DFT results

We ran DFT (r2SCAN) on Tc6IrSi (P-6m2) and found that its formation energy from the elements is -0.2 eV/atom.
When intermetallic Cs2AuSn2 (Cmcm) is calculated with DFT (r2SCAN), the energy width of the hyperbolic regime is 0.74 eV, the C* (CIE L*C*h) is 4, the CIELAB L* is 74, the CIE a* is 0.00, the yellowness (b*) is -4 and the lowest of the three principal plasma energies is 0.36 eV.